hexagonal Ga3Ag2Ba (P6/mmm) / AM05 / density of states within about 0.2 eV of the Fermi level 0.349 states/eV per atom
tetragonal Al5RhZr (P4/mmm), -2.4% biaxial strain in the (100) plane / SCAN / density of states within about 0.2 eV of the Fermi level 0.307 states/eV per atom
trigonal Zr3S3Se2Te (P3m1), -1.6% biaxial strain in the (0001) plane / GFN1-xTB (tight binding) / density of states within about 0.2 eV of the Fermi level 0.543 states/eV per atom
ε-Ti2N (P4_2/mnm), -3% uniaxial strain along [001] / PBEsol / density of states within about 0.2 eV of the Fermi level 0.470 states/eV per atom / energy relative to the unstrained cell 14.98 meV/atom / uniaxial stress, positive in tension -13.56 GPa
orthorhombic CuPt2Pd2 (Cmcm) / HSE06 / density of states within about 0.2 eV of the Fermi level 0.838 states/eV per atom
tetragonal Al3Cu2Pd (P4/mmm), -0.8% biaxial strain in the (001) plane / r2SCAN-L / density of states within about 0.2 eV of the Fermi level 0.233 states/eV per atom / mean in-plane stress, positive in tension -0.669 GPa
half-Heusler PtTbSb / BEEF-vdW / density of states within about 0.2 eV of the Fermi level 2.014 states/eV per atom / mean Fermi velocity 0.430 10⁵ m/s / spin polarisation near the Fermi level -94.34 % / largest spin moment on one atom 5.714 μB
orthorhombic Cu3AgRu2 (Amm2), +3% uniaxial strain along [001] / rMS-RPBEl / density of states within about 0.2 eV of the Fermi level 1.120 states/eV per atom
tetragonal Pd6InTe (P4/mmm) / r2SCAN / density of states within about 0.2 eV of the Fermi level 0.460 states/eV per atom / shear modulus (Hill average) 44.01 GPa / Young's modulus (Hill average) 120.5 GPa / elastic constant C11 200.9 GPa / elastic constant C12 131.3 GPa / elastic constant C13 131.5 GPa
monoclinic ReMoPBi3 (Cm) / PBEsol / density of states within about 0.2 eV of the Fermi level 0.677 states/eV per atom
MoPt2Co (Cmcm) / PBEsol / density of states within about 0.2 eV of the Fermi level 1.051 states/eV per atom / spin polarisation near the Fermi level -30.60 % / largest spin moment on one atom 0.712 μB
Ti4IrNi3 (R-3m), -1.6% biaxial strain in the (0001) plane / SOGGA / density of states within about 0.2 eV of the Fermi level 1.151 states/eV per atom / energy relative to the unstrained cell 6.452 meV/atom / mean in-plane stress, positive in tension -4.685 GPa
tetragonal Si5C3 (P-4m2), at 3 GPa / HSE06 (remark: doubtful) / density of states within about 0.2 eV of the Fermi level 0.159 states/eV per atom
monoclinic NbTaSnTe6 (Cm) / HSE06 (remark: doubtful) / density of states within about 0.2 eV of the Fermi level 0.344 states/eV per atom
cubic VO2 (Fm-3m) / rSCAN / density of states within about 0.2 eV of the Fermi level 0.635 states/eV per atom / mean Fermi velocity 1.474 10⁵ m/s / spin polarisation near the Fermi level 100 % / largest spin moment on one atom 1.146 μB
Hf2CS MAX phase (P63/mmc), -3% biaxial strain in the (0001) plane / LDA / density of states within about 0.2 eV of the Fermi level 0.156 states/eV per atom / energy relative to the unstrained cell 31.52 meV/atom / mean in-plane stress, positive in tension -12.24 GPa
tetragonal NbTiZrSb (I4/mmm) / r2SCAN+D3(BJ)-ATM / density of states within about 0.2 eV of the Fermi level 0.637 states/eV per atom
tetragonal Cu2Pt3Mo (P4/mmm), +1% biaxial strain in the (001) plane, other dimensions held / PBEsol+SOC / density of states within about 0.2 eV of the Fermi level 0.685 states/eV per atom
Ca2AuC (Cmcm) / PBEsol / density of states within about 0.2 eV of the Fermi level 0.640 states/eV per atom
trigonal Nb2Ta6Sc (P-3m1), +2% uniaxial strain along [11-20] / r2SCAN / density of states within about 0.2 eV of the Fermi level 1.130 states/eV per atom / energy relative to the unstrained cell 2.739 meV/atom / uniaxial stress, positive in tension 2.651 GPa
B11 AuTi, +2% biaxial strain in the (001) plane, other dimensions held / r2SCAN / density of states within about 0.2 eV of the Fermi level 0.532 states/eV per atom / mean Fermi velocity 3.992 10⁵ m/s / energy relative to the unstrained cell 12.41 meV/atom / mean in-plane stress, positive in tension 5.988 GPa
A15 IrTi3, +1% uniaxial strain along [001] / HSE06 / density of states within about 0.2 eV of the Fermi level 0.789 states/eV per atom / energy relative to the unstrained cell -0.527 meV/atom / uniaxial stress, positive in tension -0.769 GPa
cubic CoFe2Ge (F-43m), -1% biaxial strain in the (110) plane / MS-B86bl / density of states within about 0.2 eV of the Fermi level 0.382 states/eV per atom / mean Fermi velocity 4.363 10⁵ m/s / spin polarisation near the Fermi level 50.85 % / largest spin moment on one atom 2.693 μB
Ga4N3P (R3m) / WC / density of states within about 0.2 eV of the Fermi level 0.068 states/eV per atom